{"formula": "amorphous oxide with a metal composition of In:Ga:Zn = 2:1:2", "case": "H atom (of a hydroxyl; nearest O at 0.997 and 1.70 Å; its O has Ga at 1.91 Å (which has 4 O), Zn at 2.08 Å (5 O), In at 2.57 Å (6 O)) at interstitial H (charge +1; as a hydroxyl; nearest metals Ga at 2.3 Å, Ga at 2.5 Å, Zn at 2.7 Å, Ga at 3.3 Å and In at 3.3 Å)", "xc": "HSE06 on r2SCAN geometries", "remark": "such values missed their lab check, which had only other elements; a learned potential made the glass; includes a lasting rearrangement of the glass", "C_Q(²H) [MHz]": 0.205, "asymmetry parameter η of the electric field gradient tensor": 0.05}
{"formula": "amorphous oxide with a metal composition of In:Ga:Zn = 2:1:1", "case": "In atom (bonded to 5 O at 2.09 to 2.17 Å), no defects, quench #1", "xc": "LAK on r2SCAN geometries", "remark": "such values missed their lab check, which had only other elements; a learned potential made the glass", "¹¹⁵In quadrupolar coupling constant C_Q [MHz]": 355}
{"formula": "elemental silicon (Si)", "sg": "Fd-3m", "case": "Lomer edge dislocation with an Fe interstitial, Burgers vector 1/2⟨110⟩, line along ⟨110⟩, glide plane (001), core structure: 5/7 ring, one defect per 15.4 Å of line", "xc": "r2SCAN", "remark": "this method missed its lab check; the crystal between the cell's cores is strongly sheared", "E_b to the dislocation (E_b > 0 attractive), E_F − E_VBM = 0.21 eV [eV]": 0.23, "E_b to the dislocation (E_b > 0 attractive), E_F − E_VBM = 0.54 eV [eV]": 0.22}
{"formula": "substitutional H on an O site in amorphous indium zinc oxide (In/Zn = 1/5)", "xc": "r2SCAN", "remark": "a learned potential made the glass; not checked against measurements; leaves out levels buried in the valence band; some of its traps are shallow in r2SCAN, and may ionise in a larger cell", "standard deviation over sites of the occupied Kohn-Sham defect level, charge -1 [eV]": 0.26}